Calculated properties

güggenite (MgCu2O3), (010) surface, 18.7 Å film
functional: DFT (PBEsol)
work function: 5.57 eV

HfCo6Zn5, (010) thin film, about 12 Å thick ({110} on the underlying cubic axes), with In for the outermost Zn
functional: DFT (PBEsol)
work function: 4.50 eV

FeRhAl2 (P4/mmm), (110) surface, 6.2 Å film
functional: DFT (r2SCAN)
work function: 4.75 eV

WSnS4 (Cm), 2D sheet, 1 layer
functional: rVV10
remark: doubtful
work function: 6.06 eV